Calculated properties

At the r²SCAN level, sulvanite-type TaCu₃Se₄ in P4̄3m, no. 215 shows a magnetic moment of 0.00 μ_B/atom. According to r²SCAN, Rb4Zr6SbTe11 in Pm has a ΔEf of -1.13 eV atom⁻¹. According to the study of doping limits (r2SCAN, against HSE06's band edges), rock-salt AgBr in Fm3̄m, no. 225 has an n-type dopability limit below the conduction-band minimum (CBM) of 0.80 eV. At the r²SCAN level, zinc-blende ScN in F-43m shows a calculated band gap Eg of 2.83 eV. Experiment gives ScN (Fm-3m) a band gap of 0.9 eV. At the r2SCAN+rVV10 level, AlPa₃ in I4/mmm, no. 139 shows a magnetic moment of 0.00 μ_B/atom. According to r²SCAN, RhThP (101̄2) in P6₃/mmc, no. 194 (remark: on (10−12), nearest to Rh) has an adsorption energy ΔE_ads of CH₄ dissociated into neighboring fragments, calculated with r2SCAN of -0.46 eV. According to GGA-PBE, Pa₂O₅ in R3̄m, no. 166 has a V/N of 13.8 Å^3/atom. At the DFT-LDA level, CeIr2B2 in I4/mmm shows a magnetic moment of 0.06 μ_B/atom.